Computed values

DFT-PBEsol gives Cu10InSn (C2/m) (-2.4% biaxial strain in the (010) plane) an E(ε) − E(0) of 8.683 meV atom⁻¹ and a mean in-plane stress (negative in compression) of -4.476 GPa. DFT-PBEsol gives Ge (P21/m) a D(E) averaged from about 0.2 eV below to about 0.2 eV above E$_F$ of 0.029 states/eV per atom. DFT-r2SCAN gives hexagonal zinc(II) sulfide (+2.25% shear strain between [0001] and [1-100]) an E(ε) − E(0) of 0.915 meV atom⁻¹ and a τ of 0.665 GPa. DFT-HSE06 predicts that tetragonal TiIrNiZn (I-4m2) has an E$_{form}$ of -0.65 eV per atom. DFT-PBEsol gives tetragonal TiGeO$_4$ (I-4m2) (+2% biaxial strain in the (001) plane) (remark: without LO-TO splitting) a top zone-centre optical mode of 692 cm⁻¹. DFT-HSE06 predicts that tetragonal AgCuZnSnTe$_4$ (I-4) has a theoretical band gap E$_g$ of 0.42 eV. DFT-PBEsol predicts that rock-salt lithium bromide (Fm-3m) has a compression modulus of 29 GPa. In the lab, it shows a bulk modulus of 23.8 GPa (NaCl structure, 298 K, adiabatic). LAK gives tetragonal CaScS$_2$ (P4/mmm) a D(E) averaged from about 0.2 eV below to about 0.2 eV above E$_F$ of 0.381 states/eV per atom and an average band velocity magnitude at E$_F$ of 5.834 10⁵ m/s. DFT-r2SCAN predicts that triclinic Sn$_3$Pb$_5$O$_{12}$ (P1) (+1% biaxial strain in the (001) plane, other dimensions held) has an E(ε) − E(0) of 2.040 meV atom⁻¹ and a mean in-plane stress (negative in compression) of 2.145 GPa. optPBE-vdW gives SrFeRhP2 (I-4m2) an average volume per atom of 17.9 Å³ per atom. optB88-vdW gives monoclinic ordered Sn$_{0.5}$Si$_2$Ge$_{0.5}$C$_2$ (Cm) a theoretical band gap E$_g$ of 0.00 eV. MS0 predicts that rhombohedral FrYSe$_2$ (R-3m) has a theoretical E$_g$^dir of 2.827 eV.